First-principles data

Formula  Space group  Case  Method  Remark  Formation enthalpy [eV]
L12 Cu₃Au  -  neutral point defect Hᵢ, 32-atom supercell, Cu-rich conditions  PBEsol  doubtful: it includes the strain energy of another functional's geometry  0.15
trigonal Mo₄S₆SeTe  P3m1  neutral point defect Seᵢ, 36-atom simulation cell, with respect to the elemental phases  PBE+D3(BJ)  -  1.51
cubic CuAlCr₄S₈  F4̄3m  neutral point defect V(S) (next to 3 Cr and 1 Cu), 28-atom simulation cell, with respect to the elemental phases  PBE  -  3.00
trigonal ordered CdS₀.₂₅Se₀.₇₅  P3m1  neutral point defect V(S), 32-atom simulation cell, with respect to the elemental phases  PET-OMat-S (machine-learned potential)  -  2.62
rhombohedral ordered AlP₀.₅As₀.₅  R3m  neutral point defect V(Al) (next to 3 As and 1 P), 28-atom simulation cell, with respect to the elemental phases  PET-OMat-S (machine-learned potential)  -  4.18
Li₆MgCl₈ Suzuki phase  -  neutral point defect V(Cl) (5-fold site), 30-atom simulation cell, with respect to the elemental phases  PBE  doubtful: it includes the strain energy of another functional's geometry  4.43
monoclinic HfTi₂VO₈  P2/m  neutral point defect Oᵢ, 24-atom simulation cell, with respect to the elemental phases  r2SCAN  doubtful: it includes the strain energy of another functional's geometry  1.74
ScAlO3  R-3  neutral Sc vacancy, 40-atom cell, from the pure elements  WC  doubtful: it includes the strain energy of another functional's geometry  12.76
orthorhombic Ga₄P₃N  Amm2  neutral point defect Ga(P) (site 1 of 2), 32-atom simulation cell, with respect to the elemental phases  PBE  doubtful: it includes the strain energy of another functional's geometry  2.89
monoclinic CsKAg₄Cl₄IBr  Pm  neutral point defect Liᵢ, 24-atom simulation cell, with respect to the elemental phases  PBE+D3  doubtful: it includes the strain energy of another functional's geometry  -1.29
trigonal NbWSSe₃  P3m1  neutral point defect Nb(W), 24-atom simulation cell, with respect to the elemental phases  PET-MAD-S 1.6 (machine-learned potential)  doubtful: it includes the strain energy of another functional's geometry  -1.15
monoclinic MgCd₄ZnSe₆  Cm  neutral point defect V(Cd) (site 4 of 4), 36-atom simulation cell, with respect to the elemental phases  PBEsol+D3(BJ)  doubtful: it includes the strain energy of another functional's geometry  3.51
AlB2-type TaB₂  -  neutral point defect Hᵢ, 24-atom supercell at +0.75% equibiaxial strain parallel to (0001), B-rich growth conditions  PBE  -  2.58
monoclinic ordered Sn₀.₉Si₀.₁  Cm  neutral point defect V(Sn) (site 7 of 9), 30-atom supercell, Sn-rich conditions  r2SCAN  doubtful: it includes the strain energy of another functional's geometry  1.98
monoclinic W₃MoS₆Se₂  Cm  neutral point defect S(Se) (next to 3 W), 36-atom simulation cell, with respect to the elemental phases  PET-OMAD-S+D3(BJ) (machine-learned potential)  -  -0.68
GaAlNP  Pmm2  neutral P vacancy, under -0.5% of biaxial strain in the (001) plane ({001} on the underlying tetragonal axes), 32-atom cell, from the pure elements  LDA  doubtful: it includes the strain energy of another functional's geometry  1.57